DFT results

Compound & Space group & Theory & Result \\
\hline
Mg2Pd2Zn15 & R-3m & r²SCAN & quadrupole coupling size (Pd) 9.14 MHz; highest NQR line (Pd) 2.74 MHz \\
SrPb2MgCl8 & P2/m & r²SCAN+rVV10 & field gradient Vzz (Sr) 4.77 ×10²¹ V/m²; field gradient's asymmetry (Sr) 0.49; quadrupole coupling size (Sr) 35.2 MHz; highest NQR line (Sr) 5.75 MHz; field gradient Vzz (Pb) 3.20 ×10²¹ V/m²; field gradient's asymmetry (Pb) 0.57 \\
CsUOSe2 & P21/m & r²SCAN+rVV10 & electron density of states mass 13 m_e; effective density of conduction states at 300 K 1.2e+21 per cm³; distance to the next conduction band of its spin 0.04 eV; hole density of states mass 27 m_e; effective density of valence states at 300 K 3.5e+21 per cm³; distance to the next valence band of its spin 0.03 eV \\
NaYbCl4 & P2/c & r²SCAN+rVV10 & electron density of states mass 21 m_e; effective density of conduction states at 300 K 2.3e+21 per cm³; distance to the next conduction band of its spin 0.00 eV; hole mass 9.8 m_e; hole density of states mass 12 m_e; effective density of valence states at 300 K 1.1e+21 per cm³ \\
Ag2Nb4O11 & Cc & r²SCAN & distance to the next valence band 0.00 eV \\
Y2Ru2In & P4/mbm & r²SCAN & colour CIELAB (L*) 80; colour CIELAB (a*) 1; colour CIELAB (b*) 1; colour CIELAB (C*) 2 \\
Ti3Fe & Immm & r²SCAN & nearest neighbours (Ti–Fe) 2.48 Å \\
Sc2Mo2Ge2C & C2/m & r²SCAN & electrons per atom (filled shells, Ge 4p) 3.0; band centre from the Fermi level (filled shells, Ge 4p) -3.38 eV; electrons per atom (filled shells, C 2p) 3.3; band centre from the Fermi level (filled shells, C 2p) -3.85 eV \\
HfZrRhPd & F-43m & r²SCAN & states at the Fermi level per eV per atom of its element (Hf 5d) 0.90; states at the Fermi level per eV per atom of its element (Zr 4d) 1.08; states at the Fermi level per eV per atom of its element (Rh 4d) 0.52; states at the Fermi level per eV per atom of its element (Pd 4d) 0.31 \\
Ca(PF6)F & P-1 & r²SCAN & mean Bader charge (Ca) 1.73 e; mean Bader charge (P) 4.01 e; mean Bader charge (F) -0.82 e \\
BaSrPtO4 & I4mm & r²SCAN & elastic constant (C11) 282 GPa; elastic constant (C12) 56.6 GPa; elastic constant (C13) 61.6 GPa; elastic constant (C33) 237 GPa; elastic constant (C44) 45.1 GPa; elastic constant (C66) 52.3 GPa \\
CaGa6Te10 & C2 & r²SCAN+rVV10 & hole mass (at 21° from [10−1]) 0.39 m_e; hole mass (along [101]) 2.4 m_e; hole mass (along b) 2.4 m_e \\